hexagonal Bi<sub>3</sub>S<sub>6</sub>SbY<sub>8</sub> in P-6m2 by PET-OMat-S (machine-learned potential) => highest zone-centre vibration of the computed cell 317.2 cm⁻¹, energy of mixing from Y4Sb2S3 and Y4Bi2S3 in the P-6m2 structure 5.144 meV/atom